First-principles data

Calculations on CH3CH(CH3)CHC(CH3)CH3 on Ru(0001) with RPBE//rev-vdW-DF2 (remark: the same calculation in rev-vdW-DF2 missed its lab check) yield an adsorption energy, with more negative values meaning stronger binding of 0.61 eV and a ΔE_form (ref. CH4(g) and H2(g)) of 6.59 eV.
Calculations on atomic nitrogen adsorbed as a layer on Co/Si-terminated CoSi2(110) (1.21 nm² cell) with r2SCAN+rVV10//rev-vdW-DF2 (remark: not checked against measurements; the surface itself rearranges; may be too high, as it was run without spin) yield an adsorbate formation energy averaged over the layer, 4.9 nm⁻², with the chemical potential set by N2(g) of -0.68 eV.